First-principles data

We ran hybrid DFT (HSE06) on CsRbAu2Te2Se4 (C2) (under uniaxial strain of +0.5% in the [100] direction) and found that its calculated E_g^dir is 2.014 eV.